Computed values

## GaAlSb2 [R3m], (11-20) surface, 6.6 Å film
DFT (PBE) results
average nearest-neighbor distance ⟨d_NN⟩: 2.689 Å
distance between the top and bottom atomic planes of the slab: 4.929 Å
shortest interatomic distance: 2.677 Å

## monoclinic ScAl3N4 (010) [Cm], film thickness 8.1 Å
DFT (PBE) results
average nearest-neighbor distance ⟨d_NN⟩: 1.880 Å
distance between the top and bottom atomic planes of the slab: 6.837 Å
shortest interatomic distance: 1.803 Å

## titanium(IV) carbide (TiC), film, in (001) orientation,, ~9 Å thick, outermost Ti replaced by Mo
DFT (PBE) results
average nearest-neighbor distance ⟨d_NN⟩: 2.065 Å
z_max − z_min of the atomic positions: 6.576 Å
substituent–host NN distance in the slab: 1.977 Å

## HfZrCN [R3m], (11-20) surface, 8.1 Å film
DFT (PBEsol) results
average nearest-neighbor distance ⟨d_NN⟩: 2.184 Å
distance between the top and bottom atomic planes of the slab: 6.455 Å
shortest interatomic distance: 2.118 Å

## tetragonal BaFe2P2 (100) [I4/mmm], film thickness 7.6 Å
DFT (PBEsol) results
remark: doubtful
average nearest-neighbor distance ⟨d_NN⟩: 2.384 Å
distance between the top and bottom atomic planes of the slab: 5.855 Å
shortest interatomic distance: 2.133 Å

## tetragonal ditantalum silicide (Ta2Si) [I4/mcm], (101) surface plane, film thickness 9.7 Å
DFT (PBEsol) results
average nearest-neighbor distance ⟨d_NN⟩: 2.565 Å
distance between the top and bottom atomic planes of the slab: 8.166 Å
shortest interatomic distance: 2.511 Å

## orthorhombic Ta2VC3 (001) [Immm], film thickness 9.2 Å
DFT (PBEsol) results
average nearest-neighbor distance ⟨d_NN⟩: 2.108 Å
distance between the top and bottom atomic planes of the slab: 7.630 Å
shortest interatomic distance: 2.061 Å

## orthorhombic TaNbP2 (100) [Imm2], film thickness 6.6 Å
DFT (PBEsol) results
average nearest-neighbor distance ⟨d_NN⟩: 2.448 Å
distance between the top and bottom atomic planes of the slab: 5.260 Å
shortest interatomic distance: 2.387 Å